quartz (silica) (No. 154), S incorporated on the O sublattice complexed with Hf incorporated on the Si sublattice, charge +1, spin 1/2, about C1 symmetry, nucleus: S with 1 Si at 2.13 Å and 1 Hf at 2.74 Å, part of the defect and with the most spin / r²SCAN on HSE06 geometries (remark: the isotropic part lacks core polarization) / A_iso(³³S): 50.8 MHz / uniaxial hyperfine constant (A∥ − a)/2 of sulfur-33: 81.4 MHz
monoclinic gallium oxide, Ga monovacancy complexed with S incorporated on the O sublattice, charge 0, spin 1/2, on the Ga site with 4 O at a mean 1.84 Å and the O site with 3 Ga at a mean 1.87 Å, about C1 symmetry, nucleus: S with 1 O at 1.60 Å and 1 Ga at 2.30 Å, part of the defect and with the most spin / PBEsol on HSE06 geometries (remark: a lower, rearranged state exists; the isotropic part lacks core polarization) / A_iso(³³S): 105 MHz / uniaxial hyperfine constant (A∥ − a)/2 of sulfur-33: 54.5 MHz
monoclinic hafnium oxide (No. 14), S incorporated on the O sublattice complexed with S incorporated on the O sublattice, charge -1, spin 1/2, on the O site with 3 Hf at a mean 2.08 Å and the O site with 3 Hf at a mean 2.08 Å, about C1 symmetry, nucleus: S with 4 Hf at 2.40 to 3.09 Å and 1 O at 2.72 Å, part of the defect, 2.41 Å from the atom with the most spin / PBEsol on HSE06 geometries (remark: the isotropic part lacks core polarization) / A_iso(³³S): 2.93 MHz / uniaxial hyperfine constant (A∥ − a)/2 of sulfur-33: -0.26 MHz
diamond cubic silicon, S at a substitutional site complexed with Pt at a substitutional site, charge -1, spin 1/2, about Cs symmetry, nucleus: S with 2 Si at 2.20 Å and 1 Pt at 2.40 Å, part of the defect, 2.4 Å from the atom with the most spin / DD-PBE0 on HSE06 geometries (remark: this charge is never the stable one; the isotropic part lacks core polarization) / A_iso(³³S): -6.72 MHz / uniaxial hyperfine constant (A∥ − a)/2 of sulfur-33: -0.89 MHz
diamond-cubic germanium (No. 227), Si at a substitutional site complexed with S at a substitutional site, at the measured lattice, charge +1, spin 1/2, about Cs symmetry, nucleus: S with 1 Si at 2.26 Å and 2 Ge at 2.45 Å, part of the defect, 2.97 Å from the atom with the most spin / r²SCAN on HSE06 geometries (remark: the isotropic part lacks core polarization) / A_iso(³³S): 115 MHz / uniaxial hyperfine constant (A∥ − a)/2 of sulfur-33: 7.78 MHz
C (Fd-3m), Mg on C's site next to S on C's site, charge -1, spin 1/2, about Cs symmetry, nucleus: S with 3 C at 1.71 to 1.84 Å and 1 Mg at 2.12 Å, part of the defect and with the most spin / HSE06 (remark: this charge is never the stable one; probably depends on the cell's size; the isotropic part lacks core polarization) / A_iso(³³S): 26.9 MHz / uniaxial hyperfine constant (A∥ − a)/2 of sulfur-33: 24.7 MHz